SrAs2O6 (P-31m): theory against experiment

Lattice constant c: calculated: LDA 5.362 Å; PBE 5.505 Å; r2SCAN 5.46 Å; PBEsol 5.436 Å | experiment: 5.41 Å (PbSb2O6 type)
Lattice constant a: calculated: PBE 4.954 Å; LDA 4.867 Å; r2SCAN 4.871 Å; PBEsol 4.902 Å | experiment: 4.85 Å (PbSb2O6 type)